Formula; Case; Functional; Remark; Result
β-Si3N4(0001) with 6.0 OH and 6.0 NH per nm²; etch step (*N)2(*NH)Si(OH) + HF(g) + HF(g) → (*N)(*NH)SiF(OH) + *NH + HF(g) (HF breaking the Si-N back bond (to *N), with a second HF as the proton's relay), 1.50 nm² cell; r²SCAN+rVV10; "this method missed its lab check on barriers; a higher saddle may lie on the way; the saddle may be that of another motion; the surface is metastable, as it has a lower form"; "reaction barrier measured from the adsorbed initial state 1.31 eV; E_TS (relative to separated reactants) 0.03 eV; reverse activation barrier with respect to the adsorbed final state 0.77 eV"
α-cristobalite SiO₂(101) slab with 4.9 single Si–OH groups per square nanometer of surface; "reaction B-O-H* + Sn(NMe2)4 → B-O-Sn(NMe2)3* + HNMe2 (next cycle's ligand exchange; following O-H* + BCl3 → O-BCl2* + HCl and then O-BCl2* + H2O → O-BCl(OH)* + HCl and then O-BCl(OH)* + H2O → O-B(OH)2* + HCl; the grafted B is bonded to one O of the surface), lateral cell size 1.63 nm²"; HSE06-D3(BJ)//r²SCAN+rVV10; "r2SCAN+rVV10 missed its lab check on barriers; a lower path may exist"; "ΔE‡ relative to the adsorbed reactants 0.42 eV; energy of the transition state with respect to the infinitely separated reactants -1.04 eV; reverse activation barrier E_a,r with respect to the adsorbed products 1.12 eV; effective barrier with desorption included (largest climb from any state to a later one along the reaction path) 1.46 eV"
H/Ge(001)-(2×1); "reaction SnH4(g) + H* → SnH3* + H2(g) (exchange with a surface group; the two bonds swap partners) at a surface Ge atom, lateral cell area of 2.56 nm²"; RPBE//r²SCAN+rVV10; not checked against measurements; "activation energy with respect to the adsorbed reactant 1.50 eV; TS energy vs. separated reactants 1.71 eV; E_b,rev referenced to the adsorbed products 2.14 eV; overall reaction barrier, maximum energy rise from any state to a subsequent state, including product desorption 1.71 eV"
otherwise hydrogen-terminated Si(001) 2x1 surface with rebonded SB-type steps; reaction SiH2Br2(g) → SiH2Br* + Br* (dissociative adsorption) at two neighbouring rebonded atoms at a step's foot (bare Si and bare Si), lateral cell area of 4.73 nm²; r²SCAN+rVV10; "this method missed its lab check on barriers; a lower path may exist"; "activation energy with respect to the adsorbed reactant 0.01 eV; TS energy vs. separated reactants -0.38 eV; E_a,rev 2.31 eV; maximum uphill energy along the reaction pathway, from any state to any later one 0.01 eV"
otherwise clean Si(001)-2×1 with one Ge atom replacing the atom at the nearest equivalent top site not bonded to the site; "reaction SiH2Cl* → SiH2* + Cl* (decomposition of an adsorbed fragment; the group's Cl moves to a surface Si atom that is three or more bonds from its site, and its Si atom bonds to a surface Si atom that is two bonds from its site) at the two atoms of one dimer (Si-SiH2Cl and Si-Cl), lateral cell area of 2.36 nm²"; HSE06-D3(BJ)//r²SCAN+rVV10; "r2SCAN+rVV10 missed its lab check on barriers; a state with two lone dangling bonds may have a lower, spin-polarized form; the reference surface relaxed to a lower form"; "energy barrier 0.57 eV; E_a,rev 1.04 eV"
hydroxylated bixbyite In2O3(111), with 3.4 bridging OH per nm²; "reaction O-GaMe2* + H2O → O-GaMe(OH)* + CH4 (co-reactant's ligand exchange; following O-H* + GaMe3 → O-GaMe2* + CH4; the grafted Ga is bonded to one O and one OH of the surface), 1.78 nm² cell"; ωB97M-V//r²SCAN+rVV10; "r2SCAN+rVV10 missed its lab check on barriers; the barrier may be largely the molecule's release from another site"; "activation barrier, largest rise from a minimum to a saddle 1.51 eV; TS energy vs. separated reactants 0.43 eV"